DFT results

r²SCAN predicts that Rb₂GaF₅ [P4/mmm] has a ΔH_f of -3.05 eV/atom.
r²SCAN gives Li₇Ba₂ [R-3m] a ΔH_f of 0.01 eV/atom.
r²SCAN predicts that SrPdSnGe₂ [I4mm] has a ΔH_f of -0.54 eV/atom.
r²SCAN predicts that ScZn₄Al [C2/m] has a ΔH_f of -0.26 eV/atom.